First-principles data

1. KBF4 (Pnma, orthorhombic): r²SCAN density 2.10 g/cm³, cohesive energy 4.99 eV/atom [experiment: density = 2.498 g/cm³ (orthorhombic, 293 K)]
2. β-TaON (P21/c): r²SCAN density 10.95 g/cm³, energy above competing phases -53 meV/atom, cohesive energy 7.37 eV/atom
3. Gd2Mn7Bi9 (P-3m1, trigonal): r2SCAN+rVV10 (remark: the magnetic order is undecided) net magnetic moment 2.3 μB per atom
4. RbEuHf2O6 (P-31m, trigonal): r²SCAN density 5.82 g/cm³, energy above competing phases 152 meV/atom, cohesive energy 6.46 eV/atom
5. Sr3ZnCoO6 (R-3c, rhombohedral): r²SCAN (remark: the magnetic order is undecided) largest atomic moment 0.84 μB, magnetisation 0.08 T
6. RbBi (P212121, orthorhombic): HSE06+D3 calculated band gap 0.9 eV
7. Na13Zn4As3 (P3m1, trigonal): GGA-PBE formation energy -0.2 eV per atom
8. YCuS2 (R-3m): GGA-PBE net magnetic moment 0.0 μB per atom